DFT results

HfZrN2 (space group P-6m2), neutral N vacancy, 36-atom cell / DFT-PBE / density of states within about 0.4 eV of the Fermi level 0.285 states/eV per atom
ordered Ta₀.₅Nb₀.₅C (space group No. 187) / revPBE / density of states within about 0.4 eV of the Fermi level 0.395 states/eV per atom